DFT results

Crystal & Symmetry & System & Method & Remark & Result \\
\hline
Fe$_{3}$Zn & Pm$\bar{3}$m & - & DFT (PBEsol) & without LO-TO splitting & maximum zone-center phonon frequency (no LO-TO splitting) 306 cm-1 \\
Sr4S3Se & P4/mmm & at 0.5 GPa & r2SCAN+D4 & - & lowest Γ-point phonon frequency excluding acoustic modes (imaginary reported as negative) 57.59 cm-1; direction-averaged optical dielectric constant 4.412; directionally averaged long-wavelength refractive index 2.100; signed birefringence (n$_{ε}$ − n$_{ω}$) -0.002 \\
FrRuCl$_{4}$F$_{2}$ & P$\bar{1}$ & - & DFT (PBEsol) & not the ground state; doubtful: the gap is so narrow that the bands may be inverted & direction-averaged hole mass m$_{h}$ (harmonic mean) 4.053 m₀ \\
Mg$_{2}$Zn$_{3}$S$_{2}$Se$_{3}$ & R3m & - & PBE0 & - & average volume per atom 23.0 A^3/atom \\
In3AlAs2P2 & Fmm2 & - & r2SCAN0 & - & calculated band gap 2.24 eV \\
Ti$_{4}$IrZn$_{3}$ & P4/mmm & keeping the Sc$_{4}$IrZn$_{3}$ lattice & vdW-DF-cx & - & mean density of states in a window of roughly ±0.2 eV centred on E$_{F}$ 1.020 states/eV per atom \\
RbAuTeSe$_{2}$ & C2/c & - & DFT (PBEsol) & - & polycrystalline transverse sound velocity 1.158 km/s; Debye temperature Θ$_{D}$ from the average sound velocity 123.9 K \\
ScInGaAl$_{3}$P$_{6}$ & P3 & - & DFT (PBEsol) & - & incompressibility 78 GPa \\
Sn$_{2}$ZrS$_{3}$Se$_{3}$ & P3m1 & pressure: 2 GPa & sX-LDA & - & average volume per atom 22.4 A^3/atom \\
MgTi$_{2}$Ir & Fm$\bar{3}$m & - & optB88-vdW & - & formation energy per atom -0.30 eV per atom \\
V$_{6}$IrNi & Pm$\bar{3}$ & - & OFR2 & - & average volume per atom 12.9 A^3/atom \\
Ga$_{2}$BP$_{3}$ & Imm2 & - & TPSS & - & calculated E$_{g}$ (direct) 1.262 eV \\
OsPdAs & F$\bar{4}$3m & - & optB88-vdW & - & mean density of states in a window of roughly ±0.2 eV centred on E$_{F}$ 0.464 states/eV per atom; average band velocity magnitude at E$_{F}$ 6.820 10⁵ m/s \\
Ca3Pt4Zn & I4/mmm & - & DFT (PBEsol) & - & formation energy per atom -0.63 eV per atom \\
Al4PSb3 & I-42m & on the lattice of Al4AsSb3 & DFT (PBEsol) & - & lowest Γ-point phonon frequency excluding acoustic modes (imaginary reported as negative) 74.08 cm-1 \\
GaAl4N5 & Imm2 & +1% uniaxial strain along [100], other dimensions held & DFT (PBEsol) & - & calculated band gap 3.11 eV \\